| formula | space group | system | theory | remark | result |
|---|---|---|---|---|---|
| the gas-phase dissociative electron attachment e⁻ + tBuCOOH → (CH3)3CCO2⁻ + H | - | parent molecule: pivalic acid | ωB97M-V//ωB97X-D3(BJ) | not checked against measurements | reaction threshold energy from thermochemistry at 0 K 1.31 eV |
| electron-attachment-induced dissociation of gaseous OF into O⁻ and a neutral fluorine atom | - | - | B2GP-PLYP-D3(BJ)//ωB97X-D3(BJ) | not checked against measurements | reaction threshold energy from thermochemistry at 0 K 0.65 eV |
| InCuY | P-62m | after r2SCAN structural relaxation | GGA-PBEsol | - | areal ballistic conductance for transport normal to the (0001) plane 0.567 ×10¹⁵ S/m²; areal ballistic conductance for transport normal to the (10-10) plane 0.244 ×10¹⁵ S/m²; areal ballistic conductance for transport normal to the (11-20) plane 0.242 ×10¹⁵ S/m²; areal ballistic conductance for transport normal to the (10-11) plane 0.517 ×10¹⁵ S/m² |
| one Mo atom on substrate-free monolayer 1H-WSe2 with a W-centred vacancy including three of its first-shell Se atoms (cut from the top face) | - | at the saddle point for penetration through the sheet | r²SCAN+rVV10 | - | deformation energy, E_def, of the 2D sheet 1.55 eV |
| HfN | Fm-3m | F_i, P_HF = P_H2 = 1 bar, solid solution only, compounds not considered | RPBE on rescaled r²SCAN geometries | not checked against measurements | common logarithm of the equilibrium F-to-host atom ratio in solid solution at 100 °C -50.8; common logarithm of the equilibrium F-to-host atom ratio in solid solution at 400 °C -30.5; common logarithm of the equilibrium F-to-host atom ratio in solid solution at 800 °C -21.0 |
| Mo | Im-3m | C-C pair (interstitial C), 108-site supercell | r²SCAN | not checked against measurements; the interaction reaches far, so further shells and periodic images may matter; only an order of magnitude, with no vibrational entropy | common logarithm of the equilibrium pair formation constant at 100 °C (pairs over the product of unbound solutes, each normalised per host atom, at infinite dilution) 5.2; common logarithm of the equilibrium pair formation constant at 400 °C (pairs over the product of unbound solutes, each normalised per host atom, at infinite dilution) 3.1 |
| methylated amorphous SiO2 as a model for SiOCH, with 2.8 Si–CH3 nm⁻² and 1.4 OH nm⁻² | - | MoCl5 adsorbed on a full inhibitor layer of (dimethylamino)trimethylsilane (bound by SiMe3(NMe2) + H* → SiC3H9* + C2H7N; 0.7 per nm²), slab cell with a surface area of 1.45 nm² | HSE06-D3(BJ)//r²SCAN+rVV10 | not checked against measurements; one patch of a glass that a learned potential made; the slab may have a lower form | molecular adsorption energy, E(surface + molecule) − E(surface) − E(molecule) -0.75 eV |
| diamond-cubic Ge | - | Se_Ge, 1 × 10²⁰ cm⁻³ defects in the +1 charge state, 1 unpaired electron each, excluding scattering by free carriers | PBEsol (partly with r²SCAN force constants) + T-matrix and Boltzmann transport | the same calculation in r2SCAN missed its lab check on dopants that give free carriers; leaves out scattering by the defect's spin or reorientation; from a small supercell, whose images affect the defect strongly; the host's gap nearly or wholly closes in this functional; sensitive to a small gap between the defect's levels | lattice thermal conductivity κL at 200 K 49.9 W m⁻¹ K⁻¹; lattice thermal conductivity κL at 400 K 27.0 W m⁻¹ K⁻¹; lattice thermal conductivity κL at 600 K 18.2 W m⁻¹ K⁻¹ |
| Cu(hfac)2 adsorbed on Al-terminated θ-CuAl2(001) precovered with 1.1 hfac per nm² | - | 1.83 nm² cell, hfac: hexafluoroacetylacetonate | rev-vdW-DF2 | the surface itself rearranges; the layer rearranges into a higher form than its reference, and a lower one may exist | change in surface work function after adsorption 0.35 eV; largest harmonic frequency of the adsorbed species 3122 1/cm |
| splitting of the Zn(OH)(H2O)2-OZn(OH)(H2O)2 cluster at its Zn-O linkage by H2PO4⁻ in aqueous medium (model for IGZO, ITO and other In, Ga, Zn or Sn oxides) | - | microsolvated by 3 extra waters, 1 mol/L etchant, metal binds the entering ligand first | B3LYP-D4/C-PCM | this method missed its lab check; the metal has fewer neighbors than in many solids, so may react far more easily than its film; the metal may hold too few waters; ωB97M-V's barriers on metals are below measured ones; forms with a further bridge, which can be much lower, were left out | Gibbs energy change at 25 °C on going from the structure at the foot of the ωB97M-V barrier to the one at its top 22.7 kJ/mol |
| ReZrSi | P-62m | after r2SCAN structural relaxation | LAK | - | vF (Fermi-surface average) 4.01 ×10⁵ m/s |
| bare Ru(0001) | - | reaction Ru(tmm)(CO)3 → C7H5O3Ru* + H* (by C-H scission; Ru(tmm)(CO)3 = tricarbonyl(trimethylenemethane)ruthenium) at a full inhibitor layer of thiophene (bound by thiophene → C4H4S*; 2.5 per nm²), less one molecule per cell,, 1.57 nm² cell, gas at 10 Pa | transition-state theory on optB88-vdW//r²SCAN+rVV10 | not checked against measurements; from a constrained structure, not a true saddle; the rate leaves out the wait in a deeper state, so may be far too fast; the top may be a constrained point on the way into the layer; with estimated vibrations | log10 of the net turnover frequency in s⁻¹ at 150 °C, neglecting competing reactions 3.3; log10 of the net turnover frequency in s⁻¹ at 250 °C, neglecting competing reactions 2.6; log10 of the net turnover frequency in s⁻¹ at 350 °C, neglecting competing reactions 2.0 |
| product complex of the gas-phase ligand exchange Ru(C2H5)Cp(CO)2 + AlH3 → RuHCp(CO)2 + AlH2(C2H5) | - | in the singlet electronic state | ωB97M-V//ωB97X-D3(BJ) | not checked against measurements | ΔH_298 with respect to the isolated reactants -121.8 kJ/mol |
| gas-phase reaction GaH2(NH2) → GaH + NH3 | - | - | transition-state theory on ωB97M(2)//PBE0-D3(BJ) | not checked against measurements | log10 k∞ (s⁻¹) at 200 °C -16.2; log10 k∞ (s⁻¹) at 300 °C -11.0; log10 k∞ (s⁻¹) at 400 °C -7.3 |
| (0001)-oriented fluorinated wurtzite ZnO with 5.6 × 10¹⁴ bridging F/cm², after replacement of 5.5 × 10¹⁴ O/cm² with 2 F per O atom | - | reaction O(surface) + 2 HF(g) → 2 F(surface) + H2O(g), A = 1.08 nm² per surface cell | RPBE//r²SCAN+rVV10 | not checked against measurements; the polar slab has an unscreened field | avg. reaction energy, zero to current coverage -1.25 eV; ΔEr averaged over the coverage interval starting at 3.7 nm⁻² and ending at this coverage -1.24 eV |
| amorphous InGaZnO4 with 6.9 OH groups/nm² | - | intact adsorbed AlMe2(OiPr), coverage 0.86 × 10¹⁴ cm⁻² | r²SCAN on r²SCAN+rVV10 geometries | one small patch, and a learned potential made the glass; the surface is metastable, as it has a lower form; a bond of the surface opens | adsorbate-induced vacuum level shift relative to the adsorbate-free surface 0.12 eV |